Simulation summary

trigonal titanium aluminum oxide (Ti6Al2O) (space group P-3m1, no. 164), P = 9 GPa
functional: TASK
calculated band gap: 0.00 eV

rhombohedral cesium chloride (CsCl3) (space group R-3m, no. 166)
functional: GGA-PBEsol
remark: doubtful
lattice constant c: 20.60 Å

cubic Ag3SeH (space group Pm-3m, no. 221)
functional: GGA-PBEsol
calculated band gap: 0.00 eV

monoclinic lead ruthenium oxide (PbRuO3) (space group P21/m, no. 11), P = 4 GPa
functional: HSE06+D3
calculated band gap: 0.95 eV